DFT results

* wurtzite GaN (P63mc), B on Ga's site next to Sc on Ga's site, charge +1, spin 1/2, about Cs symmetry, nucleus: Ga with 4 N at 1.92 to 1.94 Å, 1.94 Å from the atom with the most spin, mean of 2 alike: DD-PBE0 on HSE06 geometries (remark: the isotropic part lacks core polarization) isotropic hyperfine parameter a(⁶⁹Ga) -99.3 MHz, b(⁶⁹Ga) (axial hf term, A∥ = a + 2b) -1.18 MHz
* zinc-blende gallium monoarsenide (#216), vacancy–H complex (V_Ga–H_i), charge -2, C3v symmetry, atom: the defect's H, with 1 As as neighbours: r2SCAN largest principal self-force constant with all other atoms frozen 17.2 eV/Å², middle eigenvalue of the on-site force-constant matrix with all other atoms held fixed 1.01 eV/Å², on-site force constant along the softest direction (all other atoms fixed) 1.00 eV/Å², decrease in harmonic zero-point energy on replacing hydrogen with deuterium 57 meV
* hexagonal lanthanum sesquioxide (#164), N at the O position (NO), μ_tot(q = +4) = 1 μB, μ_tot(q = +3) = 2 μB, q = +4 in a metastable atomic configuration: HSE06 + one-dimensional multiphonon theory (remark: may be a broken-symmetry spin state; one charge is never the lowest (negative U); the carrier changes its orbital on the way; the host also self-traps holes; other routes probably dominate; the repulsion is overstated; such values missed their lab check badly, and real capture can be far faster) σp (direct multiphonon, 300 K, q = +3) 5.5e-24 cm², σp (direct multiphonon, 450 K, q = +3) 1.3e-22 cm², hole capture coefficient Cp at 300 K by direct multiphonon capture, initial charge state +3 4.3e-17 cm³/s, apparent activation energy Eσ for hole capture at charge +3, from the cross-section near 300 K 0.23 eV
* hydroxylated wurtzite ZnO(0001) surface with 5.6 OH per nm² in bridge sites, surface Zn atom (bonded to 4 O, and to F of the adsorbate; 1.1 Å below the adsorbate-free surface's top heavy atom) beside intact adsorbed ClF3, 0.92 nm⁻² coverage: PBEsol ΔSCF on r2SCAN+rVV10 geometries (remark: its lab check passed, but had no case like this; the slab has an unscreened polarization field; partly dissociated, with a bond stretched by over 18%; the slab's own field lowers the top's lines by roughly 0.2 eV against the substrate's; its calibration, in a metal, may not carry over; at best metastable, as a reacted form is lower; a bond of the surface opens) Zn 2p3/2 binding energy (referenced to the vacuum level of the adsorbate-free surface, calibrated to one measured line) 1024.26 eV
* c-elemental silicon, N–C complex (N_Si–C_i), spin-polarized, total moment 1 μB at charge state 0 and 0 μB at charge state -1: r2SCAN (remark: such barriers missed their lab check, and real ones can be far lower) classical electron trapping barrier from configuration-coordinate potential energy curves, defect charge 0 before capture 0.01 eV, nonradiative electron capture barrier in the Marcus approximation, charge state 0 before capture 0.01 eV, nonradiative hole capture barrier in the Marcus approximation, charge state -1 before capture 0.62 eV
* amorphous In-Ga oxide (In:Ga = 1:5), O atom (bonded to 3 Ga; 3.90 Å from the defect) at an O vacancy holding one H (charge -1; as H on metal; the missing O was bonded to 1 In and 2 Ga; nearest metals Ga at 1.4 Å, Ga at 1.6 Å, In at 2.4 Å, Ga at 2.8 Å and Ga at 3.4 Å): r2SCAN (remark: not checked against measurements; a learned potential made the glass; metals trap two of the electrons, and in HSE06 such forms are almost never as stable as charge +1; without the cell's charged background, about 0.2 eV higher per unit of positive charge; with the core hole its sign may differ) initial-state O 1s core-level binding energy shift relative to the O average in the defect-free film -0.79 eV, initial-state chemical shift of the O 1s XPS binding energy from the same atom's defect-free value -0.13 eV
* the gas-phase protolysis InF3 + CH3CH(CH3)OH → In(CH3CH(CH3)O)F2 + HF: PBE0-D3(BJ)//ωB97X-D3(BJ) ΔrH(298 K) 9.6 kJ mol⁻¹
* Cu_i near the SiO2/Si(001) interface in model 2, 2.7 Å into the Si from interface 1, bonded to 1 O + 6 Si at charge +1, bonded to 1 O + 1 Si at charge -1, Fermi level at the VBM of Si, against fcc Cu: HSE06 (remark: one site in one model; a hybrid's energy for a metal is a doubtful reference; not checked against measurements) E_form(q = +1) 0.77 eV, E_form(q = 0) 1.87 eV